HgSrPI (Pmm2, orthorhombic) was studied in r2SCAN+D3(BJ)-ATM, where its elastic Debye temperature equals 173.4 K.